DFT results

Calculations on a neutral Cd vacancy in Cd2SnSe3 (space group P-3m1) (24-atom cell, from the pure elements) with PBE yield an E_form of 1.05 eV. With r2SCAN, we obtain for the (11-20) surface of Y2ScGaN4 (space group R3m) (8.2 Å film) a surface energy γ of 2.10 J m⁻². Calculations on B2 HfRu (110) (6.8 Å film) with PBEsol yield a density of electronic states g(E) within roughly 0.2 eV on either side of the Fermi level of 0.641 states/eV per atom. With HSE06, we obtain for AlAsIn2Sb2 (100) (space group Imm2, no. 44) (4.4 Å film) an E_vac − E_VBM of 5.37 eV. Calculations on BaCdFe2O6Sr2 (space group Cm, no. 8) with PBE yield a density ρ of 5.777 g/cm3, an average distance from each atom to its closest neighbor of 2.125 Å, a unit-cell edge length a of 9.279 Å, a b lattice parameter of 5.800 Å, a cell parameter along the c axis of 6.823 Å and a conventional-cell β of 97.86 °. With r2SCAN, we obtain for a (010) film of InN2Sc (about 8 Å thick ({110} on the underlying cubic axes), with Al for the outermost Sc) a work function Φ of 5.02 eV. Calculations on neutral interstitial H (H_i) in Br3Ru (space group P6_3/mcm, no. 193) (24-atom cell, Ru-rich) with PBE (remark: doubtful: it includes the strain energy of another functional's geometry) yield an E_form of 0.55 eV. Calculations on CoCuNi (100) (space group C2/m, no. 12) (18.3 Å film) with LDA yield a density of electronic states g(E) within roughly 0.2 eV on either side of the Fermi level of 1.111 states/eV per atom, a spin polarization near the Fermi level of -65.98 % and a highest spin moment of any atom of 1.634 Bohr magnetons. Calculations on neutral interstitial H (H_i) in MoO6W (space group Amm2, no. 38) (32-atom cell, from the pure elements) with PBE (remark: doubtful: it includes the strain energy of another functional's geometry) yield an E_form of 0.36 eV. With SevenNet-0 (machine-learned potential), we obtain for Co3Pd (space group Pm-3m) a G_Hill of 56.11 GPa, a VRH-averaged elastic modulus E of 152.1 GPa, a maximum zone-centre vibrational frequency of the computational cell of 215.9 cm-1, a mixing energy relative to Pd and Co in the Fm-3m structure of 59.00 meV per atom, a VRH Poisson's ratio of 0.355 and a vL (polycrystal) of 5.075 km s⁻¹. With LAK, we obtain for Co4Fe5Pt (space group P4/mmm, no. 123) (remark: doubtful: it includes the strain energy of another functional's geometry) a formation energy per atom of -0.21 eV atom⁻¹. With PBEsol, we obtain for the (100) surface of matlockite-type BaFCl (space group P4/nmm) (8.7 Å film) a surface energy γ of 0.44 J m⁻². With PBE, we obtain for Ge3SiTi2 (100) (space group C2, no. 5) (8.6 Å film) a theoretical band gap of 0.00 eV. With PBEsol, we obtain for SSeTeZn3 (11-20) (space group P3m1, no. 156) (4.0 Å film) a surface energy γ of 0.28 J m⁻². With AM05, we obtain for an Ir atom occupying a Pd lattice site (Ir_Pd) in C2Na2Pd (space group P-3m1, no. 164) (1 in 6) (remark: doubtful) a M_tot per cell of 0.999 Bohr magnetons and a highest spin moment of any atom of 0.523 Bohr magnetons. Calculations on a Br atom occupying a Se lattice site (Br_Se) in MoSeTe3Ti (space group P3m1, no. 156) (1 in 4) with rev-vdW-DF2 yield an energy of substitution of 0.40 eV.